Simulation summary

Compound	System	Theory	Remark	Adsorption energy of the intact molecule, negative when bound [eV]
amorphous Si3N4 with 4.3 NH2 and 4.3 NH per nm²	(cyclopentadienyl)tris(dimethylamido)hafnium adsorbed on a full inhibitor layer of butyltrihydroxysilane (bound by Si(nBu)(OH)3 + NH2* → SiC4H11O3* + NH3; 3.4 per nm²), 1.16 nm² cell	r2SCAN+rVV10	not checked against measurements; one patch of a glass that a learned potential made; the slab has a lower form	-0.73
methylated amorphous SiO2 (a model of SiOCH), with 2.8 Si-CH3 and 1.4 OH per nm²	SiH4 adsorbed, 1.45 nm² cell	ωB97M-V//r2SCAN+rVV10	not checked against measurements; one patch of a glass that a learned potential made; the slab may have a lower form	-0.33
a-Al₂O₃ with an OH site density of 7.2 sites/nm²	bis(ethylcyclopentadienyl)ruthenium adsorbed on a full inhibitor layer of acetic acid (bound by AcOH + OH* → C2H3O2* + H2O; 5.4 per nm²), less one molecule per cell,, 1.11 nm² cell	HSE06-D3(BJ)//r2SCAN+rVV10	not checked against measurements; includes a rearrangement of the surface; one patch of a glass that a learned potential made; the reference layer relaxed to a lower form; the slab has a lower form	-0.95
clean Mo(110) surface	bis(ethylcyclopentadienyl)ruthenium adsorbed on a full inhibitor layer of butanethiol (bound by BuSH → C4H9S* + ½ H2; 5.9 per nm²), 1.54 nm² cell	rev-vdW-DF2//r2SCAN+rVV10	not checked against measurements	-0.44
clean Ru(0001) surface	methoxo(methyl)bis(methylcyclopentadienyl)hafnium adsorbed on a full inhibitor layer of butanethiol (bound by BuSH → C4H9S* + ½ H2; 5.7 per nm²), less one molecule per cell,, 1.57 nm² cell	rev-vdW-DF2//r2SCAN+rVV10	not checked against measurements	-0.68
clean TiN(100)	WCl5 adsorbed on a full inhibitor layer of acetic acid (bound by AcOH → C2H3O2* + ½ H2; 5.6 per nm²), 1.78 nm² cell	r2SCAN+rVV10	not checked against measurements; the adsorbed precursor is ionized, so this holds only at about one per cell	-1.44
a-HfO₂ with an OH site density of 6.7 sites/nm²	butyltrihydroxysilane adsorbed, 1.19 nm² cell	r2SCAN+rVV10	not checked against measurements; one patch of a glass that a learned potential made	-1.96
bare W(110)	1-hexene adsorbed, 1.13 nm² cell	r2SCAN+rVV10	-	-2.50
hydroxylated monoclinic ZrO2(-111), with 4.5 bridging OH per nm²	tetrakis(dimethylamido)hafnium adsorbed on a full inhibitor layer of butanal (bound by butanal + H* → C4H9O*; 3.0 per nm²), less one molecule per cell,, 1.33 nm² cell	rev-vdW-DF2//r2SCAN+rVV10	not checked against measurements	-1.51